At the rev-vdW-DF2 level, monoclinic lanthanum orthotantalate [P21/c] (uniaxial strain ∥ [100]: +1.5%) shows a calculated bandgap of 3.52 eV.
At the HSE06@PBE level, an atomically thin sheet of WMoS2Se2 shows a calculated bandgap of 2.11 eV.
According to DFT-PBE, Al2Ti [Immm] has a calculated bandgap of 0.00 eV.
According to HSE06@PBE, Tl2ClBr [Amm2] has a calculated bandgap of 2.60 eV.
At the HSE06@PBE level, AlBN2 [R3m] (-2% biaxial strain in the (0001) plane) shows a calculated bandgap of 4.29 eV.
According to DFT-PBEsol, W2CrMoO12 [Imm2] has a calculated bandgap of 0.31 eV.
At the HSE06@PBE level, HfZrO4 [P-4m2] (+3.6% biaxial strain in the (001) plane) shows a calculated bandgap of 5.54 eV.
According to revPBE, LaZn2Pt3 [Cmmm] (+1.6% uniaxial strain along [010]) has a calculated bandgap of 0.00 eV.
According to DFT-PBE, In4AsPSb2 [Pm] (+2% uniaxial deformation along [100], cell otherwise fixed) has a calculated bandgap of 0.00 eV.
According to DFT-PBEsol, Ta3WC4 [P-1] (42% unlike-species pairs, C2/m ordering) has a calculated bandgap of 0.00 eV.
At the DFT-r2SCAN level, Sn3Zn2S5 [I4/mmm] shows a calculated bandgap of 0.00 eV.
According to SCAN, KLiH2Te2 [Pm] has a calculated bandgap of 2.62 eV.
At the HSE06@PBE level, CdMg3S4 [P3m1] shows a calculated bandgap of 3.16 eV.
At the LDA (VWN) level, CdPbSn [Fmmm] shows a calculated bandgap of 0.00 eV.
At the DFT-HSE06 level, In4GaAlAs6 [P3m1] shows a calculated bandgap of 0.76 eV.
At the rSCAN level, TiTaSi4 [C2/m] shows a calculated bandgap of 0.00 eV.
According to PBE+D3(BJ), W2Se3Te [P3m1] has a calculated bandgap of 0.54 eV.
At the DFT-PBE level, Hf3P2S3 [P-62m] (+0.5% isotropic strain within the (0001) plane) shows a calculated bandgap of 0.00 eV.
At the DFT-PBE level, HfVAlC [P-3m1] (P-3m1 order with 25% unlike pairs) shows a calculated bandgap of 0.00 eV.
At the DFT-PBE level, Si4GeC2Sn [Pm] ((100) in-plane biaxial strain of +4.5%, no out-of-plane cell relaxation) shows a calculated bandgap of 0.00 eV.
According to DFT-PBE, AgLi [Pm-3m] (at the lattice parameters of AgMg) has a calculated bandgap of 0.00 eV.
At the DFT-PBE level, SiGe5N8 [Pm] (+2.4% uniaxial deformation along [010], cell otherwise fixed) shows a calculated bandgap of 1.99 eV.
At the DFT (LDA) level, PbCaSb4O12 [P-31m] (uniaxial strain ∥ [1-100]: +1%) shows a calculated bandgap of 2.26 eV.
According to HSE06@PBE, Ga2AlP3 [P3m1] has a calculated bandgap of 2.31 eV.
At the BLYP level, ZrTaSiGe [Pmm2] shows a calculated bandgap of 0.00 eV.
According to HSE06@PBE, tungsten disulphide (WS2) [P63/mmc] (+1% isotropic strain within the (0001) plane) has a calculated bandgap of 1.33 eV. When unstrained WS2 (2H, P63/mmc) is measured, the band gap is 1.35 eV (single crystal, 300 K, indirect, optical absorption).
At the DFT-PBEsol level, InAlB2Sb4 [Cm] shows a calculated bandgap of 0.00 eV.
At the revTPSS level, Ge3SiO8 [Immm] shows a calculated bandgap of 2.06 eV.
According to GLLB-SC, CdInGaSe4 [I-4] (-4.5% isotropic strain within the (110) plane) has a calculated bandgap of 1.86 eV.
At the DFT-PBEsol level, In2Ga3AlAs6 [Cm] (uniaxial strain ∥ [100]: +1%) (remark: doubtful: the gap is so narrow that the bands may be crossed or inverted) shows a calculated bandgap of 0.11 eV.
According to GLLB-SC, PbCdF4 [P4/mmm] (uniaxial strain ∥ [110]: +1.5%) has a calculated bandgap of 5.18 eV.
According to DFT-PBE, rubidium hexafluorocobaltate(III) (Rb3CoF6) [I4/mmm] has a calculated bandgap of 0.00 eV.